First-principles data

formula	space group	case	method	remark	Seebeck coefficient at 600 K (doping 1e+18 per cm³) [μV/K]	Seebeck coefficient at 600 K (doping 1e+19 per cm³) [μV/K]	Seebeck coefficient at 600 K (doping 1e+20 per cm³) [μV/K]	Seebeck coefficient at 600 K (doping 1e+21 per cm³) [μV/K]
Na2UF8	I4/mmm	electrons	r²SCAN+SOC	The electrons are so heavy that they may hop rather than move in bands, which the calculation assumes	-879	-680	-482	-281